Computed values

TiMoSe3Te (space group P3m1) by rev-vdW-DF2 → formation enthalpy -0.7 eV atom⁻¹
Ag2Pd3Zn (space group P4/mmm) by AM05 → formation enthalpy -0.2 eV atom⁻¹
Ni2InSn (space group P63/mmc) by LDA → formation enthalpy -0.2 eV atom⁻¹
Mg2PtO4 (space group Imma) by r2SCAN → formation enthalpy -2.0 eV atom⁻¹
NiRu3 (space group C2/m) by MACE-MPA-0 (machine-learned potential) → formation enthalpy 0.1 eV atom⁻¹
KLiSe (space group P4/nmm) by PET-OMat-S (machine-learned potential) → formation enthalpy -1.2 eV atom⁻¹
WHfNbO6 (space group P312) by PBEsol → formation enthalpy -2.5 eV atom⁻¹
InAl5AsSb5 (space group P3m1) by MS1 → formation enthalpy -0.3 eV atom⁻¹
CsGeAs (space group P3m1) by PBEsol+D3 → formation enthalpy -0.3 eV atom⁻¹
Al4NAs2P (space group P3m1) by revTPSS (remark: doubtful: it includes the strain energy of another functional's geometry) → formation enthalpy -0.4 eV atom⁻¹
LiNbO3-type MgSiO3 by BLYP+D3(BJ) (remark: doubtful: it includes the strain energy of another functional's geometry) → formation enthalpy -2.9 eV atom⁻¹ [measured: MgSiO3 (enstatite, Pbca): formation enthalpy = -1545 kJ/mol (298 K)]
Sc2MoAlGa2 (space group C2/m) by HSE06 → formation enthalpy -0.5 eV atom⁻¹
InGaB3P5 (space group Cm) by HSE06 (remark: doubtful: it includes the strain energy of another functional's geometry) → formation enthalpy -0.2 eV atom⁻¹
SbAsO4 (space group I41/a) by HSE06 → formation enthalpy -1.1 eV atom⁻¹
Lu2S2Te (space group Immm) by PBEsol → formation enthalpy -1.8 eV atom⁻¹
KCdBiCl6 (space group P312) by PET-OMAD-S (machine-learned potential) → formation enthalpy -1.3 eV atom⁻¹